Simulation summary

formula & case & theory & remark & Co 2p3/2 core-level shift with respect to the substrate line [eV] \\
\hline
clean (0001) surface of cobalt & surface Co atom (bonded to 9 Co, and to Si and Cl of the adsorbate; 0.2 Å above the adsorbate-free surface's top heavy atom) beside reacted Si(nPr)Cl3 (split into C3H7ClSi (on Co) and 2 × Cl (on Co)), adsorbate coverage of 1.19 per nm² & PBEsol ΔSCF on r2SCAN+rVV10 geometries & its lab check passed, but had no case like this; other products may be lower; about the mean of a spin-split line & -0.18 \\